DFT results

r²SCAN gives MgV4O10 (space group P-1, No. 2) a density of 3.55 g/cm³, an energy above the convex hull of competing phases of 26 meV atom⁻¹ and an atomization energy per atom of 5.89 eV per atom.